With r2SCAN+rVV10, we obtain for the ligand transfer O* + POCl3 → O-POCl2* + Cl*, which hands Cl to a top Mo atom (originally bonded to 6 O) on clean (010)-oriented α-MoO3 slab (simulation cell with a 1.29 nm² cross-section parallel to the surface) (remark: the slab may be too thin) a chlorine-molybdenum distance in the transition-state geometry, for the bond that forms of 2.63 Å, a phosphorus-oxygen distance in the transition-state geometry, for the bond that forms of 1.80 Å, a r(P-Cl) at the TS, bond broken of 2.34 Å and a lower limit of the imaginary vibrational frequency at the transition state of 140 cm-1.